Task: estimate the LAK on r²SCAN geometries result for a Ga atom (bonded to 5 O and 1 H; to 6 O without the defect; 2.19 Å from the defect) at an O vacancy holding one H (charge -1; as H on metal; the missing O was bonded to 3 Ga; nearest metals Ga at 2.0 Å, Ga at 2.2 Å, Ga at 2.2 Å, Ga at 3.4 Å and In at 3.5 Å) in a-In-Ga-O (cation ratio In:Ga = 1:5) (remark: such values missed their lab check; a learned potential made the glass; it may ionize in a larger cell; metals trap two of the electrons, and in HSE06 such forms are almost never as stable as charge +1).
Answer: ⁷¹Ga quadrupole coupling C_Q (eQV_zz/h) -15.1 MHz

Q: What does r²SCAN on HSE06 geometries give for a complex of a Cl-for-O substitution and a N-for-O substitution (ClO–NO) in baddeleyite (ZrO2) (charge +1, spin 1/2, on the O site with 3 Zr at a mean 2.09 Å and the O site with 3 Zr at a mean 2.09 Å, about C1 symmetry, nucleus: Cl with 3 Zr at 2.42 to 2.63 Å and 3 O at 2.65 to 2.71 Å, part of the defect, 2.8 Å from the atom with the most spin) (remark: this charge is never the stable one; the isotropic part lacks core polarization; in a test radical the isotropic part was over 25% off the all-electron value)?
A: The a_iso(³⁵Cl) is -0.37 MHz and the anisotropic HFCC b for ³⁵Cl (A∥ = a_iso + 2b) is 0.67 MHz.

Q: What does binary-encounter-Bethe (BEB) theory on G0W0 levels//ωB97X-D3(BJ) give for gaseous Ru(allyl)(CO)2 (name: (allyl)dicarbonylruthenium) (remark: not checked against measurements)?
A: The total electron-impact ionization cross section at 10 eV is 0.620 Å², the total electron-impact ionization cross section at 12 eV is 1.78 Å², the total electron-impact ionization cross section at 15 eV is 3.71 Å², the total electron-impact ionization cross section at 20 eV is 7.91 Å², the total electron-impact ionization cross section at 30 eV is 14.1 Å² and the total electron-impact ionization cross section at 50 eV is 19.3 Å².

Task: estimate the HSE result for Sb_i migration in hexagonal GeO2 (path: the lowest for long-range travel along one line, charge +3) (remark: a rival form or path lies close; not checked against measurements).
Answer: migration volume ΔVm = ∂Em/∂P 4.2 Å3, dE_m/dε for in-plane biaxial strain, (001) plane (ε > 0 in tension) -29 meV/%, lower limit over orientations of the slope of hopping barrier versus tensile strain, uniaxial loading along [100] -19 meV/% and highest change in migration barrier per unit tensile strain over all orientations, uniaxial stress along [100] 2 meV/%

Q: What does PBEsol on r²SCAN geometries give for Be on Rh's site in RhSi in Pnma (remark: not checked against measurements)?
A: The solution energy of Be relative to bulk Be and bulk Rh is 2.20 eV.

Q: What does TASK give for Si_Hf defect near the interface between amorphous HfO2 and the amorphous In3GaZn2O8 beneath it (1.5 Å from interface 1 in a-HfO2, coordinated by 6 O) (remark: one site in one model; shallow levels aren't counted)?
A: The stable defect charge from VBM to CBM of amorphous In3GaZn2O8 is 0.00 e.

Q: What does r²SCAN on HSE06 geometries give for a complex of a F-for-O substitution and an Y-for-Al substitution (FO–YAl) in α-Al2O3 in R-3c (charge 0, spin 1/2, about C1 symmetry, nucleus: Al with 6 O at 1.77 to 2.00 Å, 3.6 Å from the atom with the most spin) (remark: this charge is never the stable one; the isotropic part lacks core polarization)?
A: The isotropic component of the aluminum-27 hyperfine interaction is 31.6 MHz and the ²⁷Al dipolar hyperfine coupling b (A∥ = a_iso + 2b) is 1.42 MHz.

Q: What does BEEF-vdW on rev-vdW-DF2 geometries give for an ordered monolayer of the amine C10H6F17N (R-NH2 → RNH2*, R = 1H,1H,2H,2H-perfluorodecyl) on clean Al(111) (remark: this kind of calculation missed its lab check)?
A: The energetically most favorable coverage on a per-molecule basis (out of 2.42, 2.9 and 3.63) is 3.63 molecules/nm².

Task: estimate the PBEsol on HSE06 geometries result for N on O's site with added H (charge 0; 6.8 Å into the amorphous InGaZn4O7 from the interface; nearest its centre are H at 0.5 Å, N at 0.5 Å and Ga at 2.0 Å) in a stack of a-HfO2/a-InGaZn4O7 stack (remark: atoms' shifts narrowly missed their lab check; one small model of the interface).
Answer: defect-induced O 1s core-level binding-energy shift without final-state effects, for an individual atom 3.3 Å from the defect centre 0.03 eV, defect-induced ΔEB(O 1s) (initial state, averaged over 3 atoms 3.4 Å from the defect center) 0.09 eV and defect-induced Ga 2p core-level binding-energy shift without final-state effects, for an individual atom 3.6 Å from the defect centre 0.07 eV

Q: What does ωB97M-V/SMD//B3LYP-D4 give for the first intermediate of Ge-Si bond rupture in GeH(OH)2-SiH3 (cluster representation of SiGe) by OH⁻ and N(CH3)4⁺ in water (3 further explicit waters, etchant at 1 mol/L, its parts already together, associative path; at this point: adduct)?
A: The Wiberg index of the scissile Ge–Si bond to the leaving group is 0.93, the intrinsic atomic orbital partial charge on the central germanium atom is 1.01 e and the net atomic charge of the leaving Si from IAO population analysis is 0.37 e.

Task: estimate the B3LYP-D4/C-PCM result for TS4 of Zr-O bond breaking in Zr(OH)3-OZr(OH)3 (ZrO2 cluster model) by the HF2⁻ anion in water (1 further explicit water, etchant at 1 mol/L, a path on which the metal first binds the new group; at this point: Zr-O breaks).
Answer: internuclear distance of the scissile Zr–O bond to the leaving group 3.205 Å and imaginary frequency (absolute value) 101 cm-1

Q: What does optB86b-vdW give for a bilayer of α-In2Se3-type Ga2Te3 (fourfold side down) sliding from AbBcA BcCaB to AbBcA CaAbC stacking (anion positions in capital letters, lowest atomic plane first) (remark: not checked against measurements; a layer's own planes slip at some shifts, so it may keep its form only by symmetry)?
A: The in-plane lattice parameter a constrained to the monolayer value is 4.109 Å.

Q: What does r²SCAN+rVV10 give for a freestanding (0001)-oriented film of wurtzite GaN (P63mc, 7 cation layers thick) (adsorption of OH⁻ at the positive polar face and H⁺ at the opposite face, each at an areal density of 3 per 35 Å², 2×2 cell) (remark: not checked against measurements)?
A: The average bond length of 3-fold coordinated O at the positive polar surface is 1.99 Å, the avg. Bader charge of O (CN = 3, +P surface) is -1.30 e, the average bond length of 4-fold coordinated O at the positive polar surface is 2.06 Å and the avg. Bader charge of O (CN = 4, +P surface) is -1.32 e.

Task: estimate the PBEsol ΔSCF on r²SCAN+rVV10 geometries result for a C atom (bonded to H, 2 C and Co; one of 4 alike) of intact adsorbed CoCp2 on distorted, bare (100) slab of cubic TaN (surface concentration Γ = 0.65 nm⁻²) (remark: its lab check passed, but had no case like this; the thin slab distorts; the surface is metastable, as it has a lower form; partly dissociated, with a bond stretched by over 18%; the slab is probably too thin, so it may be 0.4 eV off).
Answer: C 1s binding energy (referenced to the Fermi level, calibrated to one measured line) 284.29 eV

Q: What does binary-encounter-Bethe (BEB) theory on G0W0 levels//ωB97X-D3(BJ) give for gaseous Zr(CH2SiMe3)Cl3 (name: trichloro(trimethylsilylmethyl)zirconium) (remark: not checked against measurements)?
A: The electron-impact ionisation rate coefficient for Maxwellian electrons at kT = 2 eV is 5.9e-16 m³/s, the electron-impact ionisation rate coefficient for Maxwellian electrons at kT = 3 eV is 5.6e-15 m³/s, the electron-impact ionisation rate coefficient for Maxwellian electrons at kT = 5 eV is 4e-14 m³/s and the electron-impact ionisation rate coefficient for Maxwellian electrons at kT = 10 eV is 2.2e-13 m³/s.

Task: estimate the harmonic transition-state theory on r²SCAN+rVV10//rev-vdW-DF2 result for the surface step Ru(acac)3* → Ru(CH3C(O)CHC(CH2)O)(acac)2* + H* on a slab of Ru(10-15) carrying 5.9 preadsorbed CO per nm² (1.69 nm² cell, acac: acetylacetonate) (remark: the same calculation in rev-vdW-DF2 missed its lab check on clean surfaces' barriers; any barrier to entering the layer is left out; may be too fast, as any rise to the separated fragments isn't counted).
Answer: log10 of the reactive sticking coefficient at 300 °C, neglecting site blocking by the layer 0.0

Q: What does r²SCAN give for an O atom (bonded to 3 In and 1 Zn; 2.91 Å from the defect) at an O vacancy holding one H (charge +1; as H on metal; the missing O was bonded to 3 In and 1 Ga; nearest metals Ga at 1.9 Å, In at 2.2 Å, In at 2.3 Å, In at 2.7 Å and Zn at 3.0 Å) in amorphous In-Ga-Zn oxide (In:Ga:Zn = 3:1:2) (remark: not checked against measurements; a learned potential made the glass; without the cell's charged background, about 0.2 eV higher per unit of positive charge; with the core hole its sign may differ)?
A: The initial-state O 1s core-level shift (CLS) from the mean O binding energy in the defect-free film is 0.13 eV and the initial-state O 1s core-level shift (CLS) from the same atom's binding energy in the pristine structure is 0.14 eV.

Task: estimate the r²SCAN+rVV10 result for the etch step HCl(g) → Cl (on 2 La) + H (on 1 OH) (HCl splitting its H-Cl bond, starting over La and O) on hydroxylated hexagonal La2O3(0001), with 10.0 OH per nm² (in-plane cell area of 1.20 nm²) (remark: the surface has many forms, and lower ones may exist; the surface is metastable, as it has a lower form).
Answer: ZPE correction to ΔE_rxn (product relative to separated reactants) 0.15 eV

Task: estimate the HSE06 on r²SCAN geometries result for an O atom (bonded to 4 In; 3.15 Å from the defect) at interstitial H (charge -1; as a hydroxyl; nearest metals In at 2.4 Å, In at 2.6 Å, In at 2.6 Å, In at 2.9 Å and In at 2.9 Å) in amorphous In2O3 (remark: such values missed their lab check; a learned potential made the glass; it may ionize in a larger cell; metals trap two of the electrons, and in HSE06 such forms are almost never as stable as charge +1; includes a lasting rearrangement of the glass).
Answer: oxygen-17 quadrupolar coupling C_Q -2.58 MHz

Task: estimate the r²SCAN+rVV10//rev-vdW-DF2 result for the reaction TiF4* → TiF3* + F* on Al-terminated Al3Ti(110) precovered with 7.1 CH3 per nm² (A = 1.4 nm²) (remark: the same calculation in rev-vdW-DF2 missed its lab check on clean surfaces' barriers; the layer has a lower arrangement that the search missed; counts from the reactant's rearranged layer; the top may be too high, as its layer is in a higher form than the reactant's; the search may have missed a lower arrangement of the layer; the layer is metastable).
Answer: transition-state energy relative to the gas-phase reactant -0.80 eV and ΔΔE_TS (covered − clean, each vs. gas phase) 0.72 eV

Q: What does r²SCAN on HSE06 geometries give for a complex of an Al-for-Hf substitution and a vacant O site (AlHf–VO) in ferroelectric orthorhombic HfO2 (q = 0, S = 1/2, 4-fold coordinated O site with a mean Hf–O distance of 2.18 Å, approximate C1 symmetry) (remark: the electron may be partly the host's own)?
A: The total spin population on the Al atoms is 0.00 electrons, the total spin population on the Hf atoms is 0.67 electrons and the total spin population on the O atoms is 0.33 electrons.

Task: estimate the HSE result for a complex of a W-for-Hf substitution and H at an interstitial site (W_Hf–H_i) in ordered Hf0.5Zr0.5O2 in Pc (polar orthorhombic phase, Hf and Zr in alternate (001) planes, charge -2, spin 1/2, about C1 symmetry, nucleus: Hf with 7 O at 2.03 to 2.31 Å, 3.83 Å from the atom with the most spin).
Answer: Voronoi atomic spin population ρ 0.001 electrons and d-projected spin magnetization within the atom's PAW sphere 0.001 electrons

Task: estimate the GGA-PBEsol result for diffusive transport of carbon along the Ir(111)/TiN(111) coincidence interface (TiN terminated by Ti) (coincidence-site match of 16:13 surface cells, θ = 13.9°, TiN strain 0.8%, 0.8%) (remark: the same calculation in r2SCAN missed its lab check; an idealized interface).
Answer: energy difference between interstitial C and the most stable state of C there 0.00 eV

Q: What does PBEsol ΔSCF on r²SCAN+rVV10 geometries give for a Cl atom (bonded to Si, and to Al of the surface; Cl-Si 2.34 Å, Cl-surface Al 2.33 Å; one of 2 alike) of intact adsorbed SiCl4 on AlN(0001), with three F for every four top Al atoms (coverage 1.00 per nm²) (remark: its lab check passed, but had no case like this; the slab has an unscreened polarization field; the slab's own field lowers the top's lines by roughly 0.55 eV against the substrate's; at best metastable, as a reacted form is lower; a bond of the surface opens)?
A: The BE(Cl 2p3/2) relative to E_vac of the surface prior to adsorption (single-line experimental calibration) is 206.01 eV.

Task: estimate the HSE06 ΔSCF on r²SCAN+rVV10 geometries result for a C atom (in C4H12NSi; bonded to 3 H and C; one of 2 alike) of the adsorbed product of the step SiH2(NEt2)2 → SiH2(NEt2)* + NEt2* on bare Ge(100) p(2×2) surface with tilted dimers (surface concentration Γ = 0.78 nm⁻²) (remark: not checked against measurements; the product may have lower forms).
Answer: ΔEB(C 1s) versus C bonded to 3 H and C in H2Si(NEt2)2 vapour -1.09 eV

Q: What does rev-vdW-DF2 give for the reaction Al(C2H5)3* → Al(C2H5)2* + C2H5* on Al-terminated γ-TiAl(110) precovered with 17.5 F per nm² (1.37 nm² cell) (remark: this method missed its lab check on clean surfaces' barriers; the surface itself rearranges; the layer has a lower arrangement that the search missed; the barrier may be too high, as the path starts above the reactants' lowest state; the search may have missed a lower arrangement of the layer; may include a further rebuilding of the surface)?
A: The Ea from the adsorbed reactant is 0.70 eV.

Task: estimate the HISS result for H at an interstitial site (H_i) in C-type Sc2O3 (spin state with total moment 0 μB for defect charge +1 and 1 μB for defect charge 0) (remark: one charge is never the lowest (negative U); the carrier changes its orbital on the way; one vibration describes it poorly; other motions may carry the capture; from an extrapolated curve; such barriers missed their lab check, and real ones can be far lower).
Answer: ΔEb for h⁺ capture (Marcus), initial charge state 0 0.07 eV

Q: What does r²SCAN+rVV10 give for Ti at the coherent Cu(111)/bilayer h-BN interface (one solute atom per 0.66 nm², with BN strained 0.7% and 0.7% to fit a 1:1 surface-cell match at 0° rotation) (remark: not checked against measurements; an idealized interface, with no sites tried inside the BN; includes a transfer of charge that parted faces wouldn't have)?
A: The ΔE_seg (free surface) for a solute moving from a bulk Cu substitutional site onto the BN fracture surface, negative if bound is 3.78 eV.

Q: What does PW6B95-D3(BJ)//ωB97X-D3(BJ) give for the gas-phase reaction of RhCl(CO) with PH3 giving the oxidative-addition product RhH(PH2)Cl(CO) (remark: the same calculation in ωB97M-V missed its lab check on activation energies)?
A: The activation enthalpy at 298 K relative to the separated reactants on the singlet surface is -77.9 kJ mol⁻¹.

Task: estimate the r²SCAN+rVV10 result for the etch step (*O)2Si(OH)2 + HF(g) → (*O)SiF(OH)2 + *OH (HF breaking the Si-O back bond, with a neighbouring group of the surface as the proton's relay) on amorphous SiO2 with 4.1 OH per nm² (at a site where one Si atom starts bonded to O at 1.60, O at 1.63, O at 1.64, O at 1.64 Å, 1.45 nm² cell) (remark: this method missed its lab check on barriers; one patch of a glass that a learned potential made; one site of one small amorphous model; the surface is metastable, as it has a lower form).
Answer: barrier height measured from the adsorbed state 2.16 eV

Task: estimate the HSE06 on r²SCAN geometries result for an O atom (bonded to 4 Zn; 2.88 Å from the defect) at an O vacancy holding one H (charge -1; as H on metal; the missing O was bonded to 5 Zn; nearest metals Zn at 2.0 Å, Zn at 2.0 Å, Zn at 2.2 Å, Zn at 2.4 Å and Zn at 2.5 Å) in a-Ga-Zn-O (cation ratio Ga:Zn = 1:5) (remark: such values missed their lab check; a learned potential made the glass; it may ionize in a larger cell; metals trap two of the electrons, and in HSE06 such forms are almost never as stable as charge +1).
Answer: oxygen-17 quadrupolar coupling C_Q -2.63 MHz

Task: estimate the RPBE ΔSCF on r²SCAN+rVV10 geometries result for a C atom (bonded to 2 H and 2 C; one of 2 alike) of intact adsorbed BuSH on bare Co(0001) (coverage 1.19 per nm²) (remark: not checked against measurements; at best metastable, as a reacted form is lower; the hole is probably overscreened in this small cell).
Answer: core-level C 1s binding-energy shift (relative to C bonded to 2 H and 2 C in gaseous BuSH, the lower in binding energy of 2 such, after adding the adsorbate-free surface's work function) -0.77 eV